First-principles data

Calculations on Au on Si's site next to N on Si's site in diamond cubic Si in Fd-3m (charge -1, spin 1/2, about Cs symmetry, nucleus: Si with 4 Si at 2.31 to 2.36 Å, 3.83 Å from the atom with the most spin, mean of 2 alike) with r²SCAN on HSE06 geometries (remark: the isotropic part lacks core polarization) yield an isotropic hyperfine constant a(²⁹Si) of -22.7 MHz and a ²⁹Si dipolar hyperfine coupling T (A∥ = a_iso + 2T) of -2.71 MHz.